crystal & space group & method & result \\
\hline
tetragonal La$_{2}$Ir$_{4}$ZnSi$_{3}$ & P-4m2 & r2SCAN & permittivity at 633 nm (ε1) 3.6; permittivity at 633 nm (ε2) 21 \\
monoclinic TiSnS$_{4}$ & P2/m & r2SCAN+rVV10 & computed band gap with spin-orbit coupling 0.00 eV \\
tetragonal Rb$_{2}$BaP$_{4}$O$_{12}$ & I-4 & r2SCAN & field gradient Vzz (Rb) -4.01 ×10²¹ V/m²; field gradient's asymmetry (Rb) 0.28; quadrupole coupling size (Rb) 13.0 MHz; highest NQR line (Rb) 6.56 MHz; field gradient Vzz (Ba) -3.97 ×10²¹ V/m²; field gradient's asymmetry (Ba) 0.00 \\
tetragonal BaMnAsF & P4/nmm & r2SCAN & mean spins with what they induce (Mn) 4.58 μB \\